First-principles data

Al2MgSb2Te [#44] was studied in HSEsol, where its theoretical band gap equals 2.1 eV. polar OsLiO3 was studied in r2SCAN, where its theoretical band gap equals 0.5 eV. PdLi2I4 [#87] was studied in HSE06, where its theoretical band gap equals 2.2 eV. Fr4Sn2S5 [Cmc21] was studied in HSE06, where its theoretical band gap equals 2.9 eV. SbSiI7 [#147] was studied in HSE06, where its theoretical band gap equals 2.8 eV. Within HSE06, CsH3 [#160] is found to have a theoretical band gap of 4.2 eV. Within r2SCAN+rVV10, SmKS2 [#166] (remark: 4f levels left out) is found to have a theoretical band gap of 2.5 eV. TlAlF6 [P4122] was studied in DD-r2SCANH with spin-orbit coupling, where its theoretical band gap equals 9.1 eV. TlBa2SbTe4 [C2/m] was studied in r2SCAN+rVV10, where its theoretical band gap equals 1.0 eV. Within HSE06, YLuLi2Te4 [#166] is found to have a theoretical band gap of 1.6 eV. ordered Cs0.5Na1.5Se [#166] was studied in r2SCAN, where its theoretical band gap equals 2.2 eV. Within HSE06, Pd3Rb2Se4 [#70] is found to have a theoretical band gap of 1.6 eV. Within HSE06, MgSn2F6 [P21/c] is found to have a theoretical band gap of 5.2 eV. AlMn3TlO8 [#160] was studied in HSE06, where its theoretical band gap equals 3.1 eV. Within r2SCAN, Al2NaOF5 [#123] is found to have a theoretical band gap of 6.3 eV. Within HSE06, TlRbS2 [#119] is found to have a theoretical band gap of 1.8 eV. NiGdP [#187] was studied in r2SCAN, where its theoretical band gap equals 0.0 eV. Within GW (G0W0 from r2SCAN), IrSe2Br [#29] (start: r²SCAN) is found to have a theoretical band gap of 1.9 eV. Within DD-r2SCANH with spin-orbit coupling, SnHg2Se4 [#82] is found to have a theoretical band gap of 1.0 eV. VTaB2 [#38] was studied in r2SCAN, where its theoretical band gap equals 0.0 eV. Within r2SCAN, LaLu3S6 [P21/m] is found to have a theoretical band gap of 1.3 eV. Within DD-RSH-CAM, Ca3N2 [#167] is found to have a theoretical band gap of 2.0 eV. Experiment gives Ca3N2 (α, anti-bixbyite, Ia-3) a band gap of 1.55 eV. elpasolite AlNaK2F6 (start: r²SCAN) was studied in GW (G0W0 from r2SCAN), where its theoretical band gap equals 12.3 eV. Cs2Li2Hg3S5 [Cm] was studied in G0W0 with spin-orbit coupling, where its theoretical band gap equals 2.1 eV.